Computed values

formula & symmetry & case & theory & remark & result & experiment \\
\hline
BaSrZrTiO6 & Pmm2 & - & LDA+U & - & hole conductivity effective mass (directional harmonic mean) 1.311 m0 & - \\
Si & C2/m & (001) surface, 7.9 Å film, hydrogen-capped & HSE06@PBE & - & calculated band gap 1.72 eV & bulk Si (cubic, Fd-3m): band gap = 1.11 eV \\
CdZnTe$_2$ & R3m & (11$\bar{2}$0) surface, 9.0 Å film & HSE06@PBE & - & ionisation energy 5.75 eV & - \\
thortveitite-type Cd$_2$As$_2$O$_7$ & - & O-site N (NO) (site 2 of 3), 1 in 21 & PW91 & doubtful & calculated maximum gap around the Fermi energy 0.527 eV & - \\
ZrScHg$_6$ & P$\bar{6}$m2 & - & r2SCAN & - & density of states within about 0.4 eV of the Fermi energy 0.502 states/eV per atom & - \\
A15 V$_3$Ga & - & Ga-site Cd (Cd$_{Ga}$), 1 in 8 & PBE & - & cell parameter a 4.808 angstrom; average distance from the impurity site to the 12 nearest atoms 2.780 angstrom; relative change in mean atomic volume 1.336 % & - \\
Li$_2$TaNbO$_6$ & R$\bar{3}$ & - & PBE & - & mean atomic volume 10.9 Å³ per atom & - \\
brucite MgH2O2 & P-3m1 & sheet, 2 layers & rev-vdW-DF2 & - & ionisation energy 4.61 eV & - \\
SnCSi & P3m1 & (11$\bar{2}$0) surface, 3.6 Å film & HSE06 & - & ionisation energy 5.55 eV & - \\
ε-Ti$_2$N & - & (001) surface, 6.0 Å film & PBEsol & - & mean nearest-neighbor separation 1.969 angstrom; separation of the film's two opposite outermost atomic planes 4.483 angstrom; shortest interatomic distance 1.887 angstrom & - \\
PbGeCTe & P3m1 & sheet, 1 layer & PBE & - & density of states within about 0.2 eV of the Fermi energy 0.227 states/eV per atom & - \\
RbAuIBr2 & P-1 & neutral Au-on-I antisite, 30-atom cell, from the pure elements & r2SCAN & - & E$_{form}$ 1.53 eV & - \\
Fe2SeTe & P-6m2 & (11-20) surface, 8.0 Å film & WC & doubtful: it includes the strain energy of another functional's geometry & surface energy γ 0.96 J m⁻² & - \\
Ga$_5$P$_4$As & Cm & - & PBE & - & average distance between P and its 4 nearest neighbours 2.390 angstrom & - \\
Ba$_2$PbAs$_2$ & Cmc2$_1$ & - & HSE06@PBE & - & calculated band gap 0.52 eV & - \\
tetragonal TlSe & - & (101) surface, 8.1 Å film & PBE & - & surface energy γ 0.27 J m⁻² & - \\
Tl2O & - & neutral O vacancy in a sheet, 36-atom cell, O-rich & LDA & doubtful: it includes the strain energy of another functional's geometry & E$_{form}$ 2.70 eV & - \\
In4Sb3As & P-43m & - & PBEsol & - & K$_0$ 45 GPa & - \\
WAsBr & P6$_3$mc & 2D sheet, 1 layer & r²SCAN+D3(BJ) & doubtful & CBM depth below vacuum 5.14 eV & - \\
SiC & P3m1 & Si-site Bi (BiSi) (site 3 of 5), 1 in 20 & PBE & - & ΔE$_{sub}$ 6.21 eV & - \\
Hg$_3$Zn$_2$CdS$_3$Se$_3$ & P31m & neutral antisite S on the Se sublattice (SSe), 36-atom cell, from the pure elements & r2SCAN & - & E$_{form}$ -0.10 eV & - \\
PdNi & Pmmn & - & PET-OMat-S (machine-learned potential) & - & mean atomic volume 13.2 Å³ per atom & - \\
Mo3Sn & P63/mmc & (0001) surface, 9.3 Å film & PET-OMat-S (machine-learned potential) & - & surface energy γ 1.54 J m⁻² & - \\
rock-salt ScN & - & (110) surface, 6.4 Å film & RPBE & - & ionisation energy 3.34 eV & - \\